crystal  space group  case  theory  result
Fr2Ag3I2Br3  C2/m  -  GGA-PBEsol  formation energy -0.93 eV/atom
Zn4HgTe5  #160  at 0.5 GPa  HSE  lattice parameter a 4.386 angstrom; unit-cell edge length c 53.86 angstrom; density 6.106 g/cm^3; average nearest-neighbor distance 2.667 angstrom; min. Zn–1NN distance 2.646 angstrom; d_max from Zn to its first coordination shell 2.674 angstrom